Calculated properties

Calculations on manganese at the gallium position in 3C-GaP (charge 0, spin 2, about C3v symmetry, nucleus: P with 4 Ga at 2.36 Å, 5.98 Å from the atom with the most spin, mean of 3 alike) with r2SCAN on HSE06 geometries yield a ∫(ρ↑ − ρ↓) dV over the atom's Voronoi cell of -0.020 electrons.